Simulation summary

formula; symmetry; method; remark; κ_lat along the a axis at 300 K from the phonon Boltzmann equation in r2SCAN [W/(m·K)]; lattice contribution to the thermal conductivity along b at 300 K (Boltzmann transport, r2SCAN meta-GGA) [W/(m·K)]; c-axis lattice thermal conductivity at 300 K from the Boltzmann transport equation with r2SCAN [W/(m·K)]; Tr(κL)/3 of the isotopically pure material at 300 K (BTE, r2SCAN functional) [W/(m·K)]; r2SCAN Boltzmann-transport lattice thermal conductivity κl along the best-conducting direction at 300 K [W/(m·K)]
Ba2GeSe; Cmcm; r2SCAN meta-GGA; "without scattering by electrons; metallic, and in good metals electrons carry most of the heat; the lattice part leaves out scattering by electrons, so may be too high"; 3.88; 1.29; 3.95; 3.08; 3.95